First-principles data

DFT-r2SCAN run on NiAl2 [I4/mmm] finished: real relative permittivity (n² − k²) at 633 nm = -1.4, dielectric loss factor ε″ at 633 nm wavelength = 11
r2SCAN+U run on Ba7CrB6O18 [No. 2] finished: cell volume per atom = 15 Å3/atom
r2SCAN+rVV10 run on BiSr2BaN [No. 123] finished: N 2p orbital occupancy per atom = 4.9, DOS-weighted average of E − E_F over occupied N 2p states = -1.47 eV
r2SCAN+rVV10 run on BiBa2Te [No. 63] finished: absolute value of the spin moment μ_S at the Bi site (SOC included) = 0.00 μB
r2SCAN shifted to the HSE06 gap + SOC run on MgPb2Cs3Br9 [No. 164] finished: long-wavelength refractive index = 2.00, high-frequency dielectric constant = 3.99, real refractive index (589 nm) = 2.13, optical anisotropy Δn in the long-wavelength limit = 0.001, double refraction for 589 nm light = 0.002, Abbe number (ν_d) = 7.9
r2SCAN+rVV10 run on Pa2Cs2S5 [No. 64] finished: shortest Pa–S distance = 2.72 Å, shortest Cs–S distance = 3.44 Å
r2SCAN+rVV10 run on SnSr2BaSe4 [No. 74] finished: shortest Sr–Se distance = 3.09 Å, shortest Sn–Se distance = 3.12 Å, shortest Ba–Se distance = 3.21 Å
r2SCAN+rVV10 run on Ba2IrN [P4/mmm] finished: unscreened intraband plasma energy = 3.71 eV, lowest bare plasma energy over all polarisations = 2.49 eV, lowest plasmon excitation energy = 6.22 eV, opaque-surface solar absorptance α_sol = 56 %, daylight transmittance of a 10 nm film = 39 %, hyperbolic bandwidth = 0.00 eV
r2SCAN+rVV10 run on Na3Ba3AsP2 [P-62m] finished: electron effective mass in the ab plane = 0.67 m₀, effective electron mass in the c direction = 0.23 m₀
r2SCAN+U+rVV10 run on Fr2WOCl5 [I4mm] finished: electron effective mass in the ab plane = 12 m₀, effective electron mass in the c direction = 5.2 m₀
DFT-r2SCAN run on Co3CuSb12 [R-3] finished: incompressibility = 83 GPa
r2SCAN+rVV10 run on BiAgNaRb [No. 11] finished: effective mass of electrons = 0.28 m₀
DFT-r2SCAN run on PbMo2O11Se2 [No. 2] finished: r2SCAN gap without SOC = 2.43 eV
DFT-r2SCAN run on NdS3O11H [No. 14] finished: shortest H–O distance = 1.00 Å, shortest S–O distance = 1.44 Å, shortest Nd–O distance = 2.38 Å
DFT-r2SCAN run on Au4Rb10Se [No. 166] finished: bandgap calculated with spin–orbit coupling (SOC) = 0.00 eV
DFT-r2SCAN run on La4O3N [Cmmm] finished: La 5d orbital occupancy per atom = 1.6, DOS-weighted average of E − E_F over occupied La 5d states = -3.13 eV, La 4f orbital occupancy per atom = 0.2, DOS-weighted average of E − E_F over occupied La 4f states = -2.97 eV, O 2p orbital occupancy per atom = 4.7, DOS-weighted average of E − E_F over occupied O 2p states = -5.19 eV